Computed values

At the LAK on r²SCAN geometries level, Zn-substituted 3C-SiC (F-43m, 1.56% of the C sublattice, dopant concentration 7.6×10²⁰ cm⁻³) (non-SOC calculation, ordered array of neutral impurities, host at its undoped r2SCAN lattice constants) (remark: not checked against measurements) shows a calculated mean energy of the majority-spin Zn p level in the gap relative to the VBM of 1.31 eV, a calculated E − EV at the bottom of the majority-spin Zn p gap level of 0.98 eV, a calculated top of the majority-spin Zn p impurity band in the band gap, measured from the valence band maximum of 1.56 eV, a fractional occupation of the in-gap Zn p level in the majority spin channel of 100 % and a Zn-projected weight of the majority-spin Zn p level within the bandgap of 29 %.